Sr2SnSe3 (P-3m1, #164) by r²SCAN+rVV10 => V/N 30 Å^3/atom
Ba3PdCu (P2_1/m, #11) by r²SCAN => NN Cu–Cu separation 2.48 Å, nearest-neighbour Ba–Cu distance 3.21 Å, nearest-neighbour Ba–Pd distance 3.26 Å
Cs3SnS3 (C2/c, #15) by r²SCAN+rVV10 => energy above the hull (EAH) 0.0 meV atom⁻¹, energy of cohesion 3.42 eV per atom, density ρ 4.11 g/cm^3, formation energy per atom including spin-orbit coupling -1.268 eV per atom
HfAgAu (P4/mmm) by r²SCAN => nearest-neighbour Ag–Au distance 2.88 Å, nearest-neighbour Hf–Ag distance 2.91 Å, nearest-neighbour Hf–Au distance 2.91 Å
LaY2Ga4 (Immm, #71) by r²SCAN => unscreened Drude plasma frequency ħω_p 2.84 eV, minimum Drude plasma frequency over polarization directions 2.07 eV, position of the lowest plasmon resonance 13.34 eV, plasmonic quality factor −ε1/ε2 at 633 nm 0.09, solar-weighted absorptance of an optically thick sample 51 %, visible transmittance T_vis at a film thickness of 10 nm 35 %
GdO(NO3) (gadolinium oxynitrate) (Aem2, #39) by r²SCAN+rVV10 => Néel temperature TN 5.9 K, magnetic ordering temperature in the mean-field approximation 15 K, Curie–Weiss θ -18 K, magnon bandwidth 1.1 meV, largest spin-wave velocity 0.33 km s⁻¹, slowest spin-wave velocity vsw 0.02 km s⁻¹
CuTaNbTe4 (Pm) by r²SCAN => Cu-3d N(EF) per eV per Cu atom 0.15, Ta-5d N(EF) per eV per Ta atom 0.74, Nb-4d N(EF) per eV per Nb atom 1.01, Te-5s N(EF) per eV per Te atom 0.011, Te-5p N(EF) per eV per Te atom 0.24
Sc2Zr3NbN6 (C2/m, #12) by r²SCAN => elastic constant C11 470 GPa, elastic constant C12 134 GPa, elastic constant C13 156 GPa, elastic constant C22 470 GPa, elastic constant C23 158 GPa, elastic constant C33 449 GPa